With r²SCAN+rVV10, we obtain for Cs4CuAuP2 (C2/m) a per-atom electron population of the occupied P(3p) states of 4.6 and a centroid of the occupied P 3p PDOS (E_VBM = 0) of -1.80 eV. Calculations on cubic Ba2ScInO6 (Fm-3m) with r2SCAN yield a per-atom electron population of the occupied In(5p) states of 0.7, a normalized first moment of the occupied In 5p projected density of states about EF of -2.84 eV, a per-atom electron population of the occupied O(2p) states of 5.0 and a normalized first moment of the occupied O 2p projected density of states about EF of -1.52 eV.